DFT results

Task: estimate the DFT (PBEsol) result for Mo2CuAl [P4/mmm] (in the unit cell of Ti2CuAl).
Answer: lowest optical-branch frequency at the BZ center (negative for an imaginary mode) 126.5 1/cm

Task: estimate the MACE-MPA-0 (machine-learned potential) result for MgTi2Zn [P4mm] (remark: doubtful: it relaxed to a cell whose proportions differ from the given one's by over 8%).
Answer: lowest optical-branch frequency at the BZ center (negative for an imaginary mode) 117.5 1/cm

Q: What does DFT (PBEsol) give for beryllium phosphide [P6_3/mmc]?
A: The lowest optical-branch frequency at the BZ center (negative for an imaginary mode) is -299.1 1/cm, the ⟨ε∞⟩ is 10.67, the direction-averaged n(0) is 3.266 and the optical anisotropy Δn (ne − no) is 0.389.

Q: What does hybrid DFT (HSE06) give for TaMo5 [Cmmm]?
A: The lowest optical-branch frequency at the BZ center (negative for an imaginary mode) is 163.5 1/cm.